First-principles data

Task: estimate the PBEsol on HSE06 geometries result for the Si–C complex (SiAl–CO) in α-aluminum oxide (spin-1/2 center with charge 0 and roughly C1 symmetry).
Answer: net spin on all the Al atoms 0.09 electrons, net spin on all the C atoms 0.70 electrons, net spin on all the O atoms 0.20 electrons and net spin on all the Si atoms 0.01 electrons

Task: estimate the PBEsol on HSE06 geometries result for the S–S complex (SN–SN) in wurtzite aluminum nitride [P63mc] (-1 charge state, S = 1/2, symmetry close to Cs).
Answer: net spin on all the Al atoms 0.63 electrons, net spin on all the N atoms 0.36 electrons and net spin on all the S atoms 0.00 electrons